First-principles data

- the gas-phase dissociative electron attachment e⁻ + Cu(nacnac)(PF3) → Cu(PF3)⁻ + nacnac, nacnac: N,N'-dimethyl-2,4-pentanediiminato: PBE0-D3(BJ)//ωB97X-D3(BJ) (remark: not checked against measurements) thermochemical threshold energy at 0 K 3.03 eV